DFT results

At the HSE level, SnPb2TeO4Br2 (Amm2) ((100) biaxial strain, ε∥ = +2.4%, ε⊥ = 0) shows a me* of 0.34 m₀.